First-principles data

HSE06 on r2SCAN+rVV10 geometries run on Mg-doped m-HfO2 (space group P21/c), 3.12 cat.% Mg, with 1.56% compensating and 1.56% uncompensated vacancies on the O sites, no applied stress, one SQS realization with cell contents Hf31MgO62 (remark: not checked against measurements) finished: HOMO offset relative to the polar orthorhombic Pca2_1 phase, with levels aligned at the anions = -0.20 eV, CBM relative to the polar Pca21 phase's CBM, anion-aligned = -0.04 eV
HSE06 on r2SCAN+rVV10 geometries run on P21/c Hf0.5Zr0.5O2 co-doped with 3.12% Sc on the cation sublattice and 1.56% H on the anion sublattice, no applied stress, one SQS realization with cell contents Zr16Hf15ScO63H (remark: not checked against measurements) finished: HOMO offset relative to the polar orthorhombic Pca2_1 phase, with levels aligned at the anions = -0.01 eV, CBM relative to the polar Pca21 phase's CBM, anion-aligned = -0.24 eV
HSE06 on r2SCAN+rVV10 geometries run on P21/c HfO2 co-doped with 6.25% Al on the cation sublattice and 3.12% H on the anion sublattice, no applied stress, one SQS realization with cell contents Hf30Al2O62H2 (remark: not checked against measurements) finished: HOMO offset relative to the polar orthorhombic Pca2_1 phase, with levels aligned at the anions = 0.30 eV, CBM relative to the polar Pca21 phase's CBM, anion-aligned = -0.09 eV
HSE06 on r2SCAN+rVV10 geometries run on P42/nmc tetragonal Hf0.25Zr0.75O2, Sc on 6.25% of cation sites, compensating O vacancies on 1.56% of O sites, no applied stress, one SQS realization with cell contents Zr23Hf7Sc2O63 (remark: not checked against measurements) finished: HOMO offset relative to the polar orthorhombic Pca2_1 phase, with levels aligned at the anions = -0.14 eV, CBM relative to the polar Pca21 phase's CBM, anion-aligned = 0.52 eV
HSE06 on r2SCAN+rVV10 geometries run on P42/nmc-phase ZrO2 with 3.12% Mg cation substitution, charge-compensated by vacancies on 1.56% of O sites, plus uncompensated vacancies on another 1.56% of O sites, no applied stress, one SQS realization with cell contents Zr31MgO62 (remark: not checked against measurements) finished: HOMO offset relative to the polar orthorhombic Pca2_1 phase, with levels aligned at the anions = 0.59 eV, CBM relative to the polar Pca21 phase's CBM, anion-aligned = 0.20 eV
HSE06 on r2SCAN+rVV10 geometries run on monoclinic (P21/c) ZrO2 with La on 3.12% and Sc on 3.12% of cation sites and compensating vacancies on 1.56% of O sites, no applied stress, one SQS realization with cell contents Zr30LaScO63 (remark: not checked against measurements) finished: HOMO offset relative to the polar orthorhombic Pca2_1 phase, with levels aligned at the anions = 0.01 eV, CBM relative to the polar Pca21 phase's CBM, anion-aligned = 0.06 eV
HSE06 on r2SCAN+rVV10 geometries run on antipolar orthorhombic (Pbca) ZrO2 co-doped with 3.12 cat.% Ge and 3.12 cat.% Sn, no applied stress, one SQS realization with cell contents Zr30GeSnO64 (remark: not checked against measurements) finished: HOMO offset relative to the polar orthorhombic Pca2_1 phase, with levels aligned at the anions = 0.07 eV, CBM relative to the polar Pca21 phase's CBM, anion-aligned = -0.24 eV
HSE06 on r2SCAN+rVV10 geometries run on antipolar orthorhombic (Pbca) HfO2 with Tb on 6.25% of the cation sites and compensating vacancies on 1.56% of the O sites, stress-free, one quasi-random Hf30Tb2O63 cell (remark: not checked against measurements; 4f levels left out) finished: HOMO offset relative to the polar orthorhombic Pca2_1 phase, with levels aligned at the anions = -0.12 eV, CBM relative to the polar Pca21 phase's CBM, anion-aligned = 0.50 eV
HSE06 on r2SCAN+rVV10 geometries run on tetragonal (P42/nmc) Hf0.25Zr0.75O2 with Si on 3.12% of the cation sites, stress-free, one quasi-random Zr24Hf7SiO64 cell (remark: not checked against measurements) finished: HOMO offset relative to the polar orthorhombic Pca2_1 phase, with levels aligned at the anions = -0.13 eV, CBM relative to the polar Pca21 phase's CBM, anion-aligned = 0.12 eV
HSE06 on r2SCAN+rVV10 geometries run on Pbcn HfO2 doped with Sr at a cation-site fraction of 3.12%, with O-site vacancy fractions of 1.56% compensating and 1.56% uncompensated, no applied stress, one SQS realization with cell contents Hf31SrO62 (remark: not checked against measurements) finished: HOMO offset relative to the polar orthorhombic Pca2_1 phase, with levels aligned at the anions = -0.18 eV, CBM relative to the polar Pca21 phase's CBM, anion-aligned = -0.35 eV
HSE06 on r2SCAN+rVV10 geometries run on monoclinic (P21/c) Hf0.5Zr0.5O2 with Sr on 6.25% of the cation sites and Ta on 12.5% of the cation sites, stress-free, one quasi-random Hf13Zr13Ta4Sr2O64 cell (remark: not checked against measurements) finished: HOMO offset relative to the polar orthorhombic Pca2_1 phase, with levels aligned at the anions = -0.01 eV, CBM relative to the polar Pca21 phase's CBM, anion-aligned = -0.06 eV
HSE06 on r2SCAN+rVV10 geometries run on Hf0.5Zr0.5O2 in the tetragonal P42/nmc structure with Y replacing 6.25% of the cations and H replacing 3.12% of the anions, no applied stress, one SQS realization with cell contents Hf15Zr15Y2O62H2 (remark: not checked against measurements) finished: HOMO offset relative to the polar orthorhombic Pca2_1 phase, with levels aligned at the anions = 0.17 eV, CBM relative to the polar Pca21 phase's CBM, anion-aligned = 0.03 eV
HSE06 on r2SCAN+rVV10 geometries run on Sr-doped m-HfO2 (space group P21/c), 3.12 cat.% Sr, with 1.56% compensating and 3.12% uncompensated vacancies on the O sites, no applied stress, one SQS realization with cell contents Hf31SrO61 (remark: not checked against measurements) finished: HOMO offset relative to the polar orthorhombic Pca2_1 phase, with levels aligned at the anions = 0.68 eV, CBM relative to the polar Pca21 phase's CBM, anion-aligned = -0.02 eV
HSE06 on r2SCAN+rVV10 geometries run on antipolar orthorhombic (Pbca) HfO2 co-doped with 3.12 cat.% Ca and 6.25 cat.% Ta, no applied stress, one SQS realization with cell contents Hf29Ta2CaO64 (remark: not checked against measurements) finished: HOMO offset relative to the polar orthorhombic Pca2_1 phase, with levels aligned at the anions = -0.07 eV, CBM relative to the polar Pca21 phase's CBM, anion-aligned = -0.02 eV
HSE06 on r2SCAN+rVV10 geometries run on tetragonal (P42/nmc) HfO2 with Sc on 6.25% of the cation sites and V on 6.25% of the cation sites, stress-free, one quasi-random Hf28Sc2V2O64 cell (remark: not checked against measurements; the tetragonal cell is distorted, and is tetragonal only on average) finished: HOMO offset relative to the polar orthorhombic Pca2_1 phase, with levels aligned at the anions = -0.12 eV, CBM relative to the polar Pca21 phase's CBM, anion-aligned = 0.62 eV